Q: What does ωB97X-D3(BJ) give for the gas-phase protonolysis CpRh(CO)2 + HBr → RhBr(CO)2 + CpH?
A: The interatomic distance R(Rh-Br) of the newly created bond in the first product is 2.37 Å, the Mayer bond order between the newly bonded Rh and Br atoms in the first product is 0.84, the Hirshfeld charge q(Rh) in the first product is 0.24 e, the length of the new hydrogen–carbon bond in the second reaction product is 1.11 Å and the Mayer's bond order for the new hydrogen-carbon bond in the second-listed product is 0.92.